Simulation summary

| Formula | Space group | Method | Remark | Result |
|---|---|---|---|---|
| (10-12) Ni2HfSb surface | P6_3/mmc | PET-MAD, on structures that it relaxed and DFT didn't | on (10−12), next to Hf and Ni | barrier to splitting adsorbed H2 by a learned potential, which relaxed the structures 0.10 eV; transition-state energy for splitting H2 by a learned potential, which relaxed the structures -0.29 eV; energy of H2's fragments side by side by a learned potential, which relaxed the structures -0.92 eV |
| Ag7Cd4MnSi4S16 | P1 | r2SCANh | - | volume 22.3 Å³ per atom |
| AgRhS2 | P2_1/m | DFT (r2SCAN) | - | electronic permittivity by r2SCAN 12.06 |
| Rh2CdSn | Fm-3m | DFT (r2SCAN) | - | magnetic moment 0.00 μB per atom |
| TiSn9O20 | C2/m | HSE06 with spin-orbit coupling where it matters, at 300 K | - | density-of-states mass of the electrons in HSE06 0.27 mₑ |
| LaBeN | Cmcm | optB86b-vdW | - | density 5.54 g/cm³; energy above competing phases -8 meV/atom; states at Fermi level 0.34 per eV per atom |
| MgTaIr2 | I4/mmm | DFT (r2SCAN) | - | density 15.91 g/cm³; energy above competing phases -27 meV/atom; cohesive energy 6.66 eV/atom; states at Fermi level 0.22 per eV per atom |
| (0 1 1) V5GaC2 surface | Immm | DFT (r2SCAN) | - | surface energy 2.60 J/m² |